First-principles data

compound	space group	case	method	result	experimental value
CdAlAsSe	R3m	carriers: holes	PBEsol, with HSE06's band energies	acoustic-phonon share of the inverse hole mobility 1/μh (nearest 5%) 5 %; HSE06 valence-band density-of-states mass 0.45 mₑ	-
Ga2Te3 (gallium sesquitelluride)	Cc	-	r2SCAN	r2SCAN high-frequency relative permittivity 9.57	-
bcc wolfram	-	-	r2SCAN	mass density 19.22 g/cm3; energy relative to competing phases -3 meV atom⁻¹; energy of cohesion 7.99 eV per atom; density of states at the Fermi energy 0.37 per eV per atom	density = 19.3 g/cm³ (cubic), cohesive energy = 849.8 kJ/mol, or 8.808 eV per atom (sublimation enthalpy to atoms at 298 K)
Sr5YO6	C2/m	(1 1 -1) slab	r2SCAN	specific surface energy 0.51 J m-2	-
Cu2HgSnTe3S	Cm	-	HSE06	computed Eg^dir 0.41 eV	-
V4GaSnC2	P-6m2	(0001) slab, slab: large	learned potential, on a structure that it relaxed and DFT didn't	O adsorption energy from a machine-learned potential (geometry optimized with that potential, not DFT) -0.816 eV	-
(NH4)7SbH4(TeBr6)4	P-43m	-	HSE06+D3	average volume per atom 18.0 Å³/atom	-
Y3AlN	Pm-3m	-	r2SCAN	average volume per atom 21.7 Å³/atom	-
RbYZnS3	Cmcm	-	G0W0 with spin-orbit coupling	computed bandgap 4.42 eV	-
SiSe2 (silicon(IV) selenide)	P2_1/c	-	r2SCAN+D4	net spin moment 0.00 μB/atom	-
Zn8In8Al7BO32	Fmm2	(101) surface	r2SCAN	specific surface energy 1.06 J m-2	-
ScGe3	Cmcm	-	LDA	formation energy from the elements -0.50 eV per atom	-
Ti2MoAu	Fm-3m	(1 1 0) slab, slab: large	r2SCAN	adsorption energy E_ads of H at the r2SCAN level -1.15 eV; r2SCAN-calculated adsorption energy E_ads for OH -2.242 eV; r2SCAN adsorption energy of H relative to that of OH 1.09 eV	-
GdAlF6	Fm-3m	(1 1 1) slab	r2SCAN	specific surface energy 0.83 J m-2	-
ZnGa2GeN4	Pmn21	-	HSE06+D3	net spin moment 0.00 μB/atom	-
BaLaAlO4	P212121	-	DD-RSH-CAM with spin-orbit coupling	computed smallest vertical gap relative to the band gap Eg, both from DD-RSH-CAM 0.00 eV	-